Crystal; Symmetry; Method; Remark; Energy of mixing from TaGe2 and NbGe2 in the P6222 structure [meV/atom]
Ta₂NbGe₆; C222, no. 21; WC; doubtful: it includes the strain energy of another functional's geometry; -1.356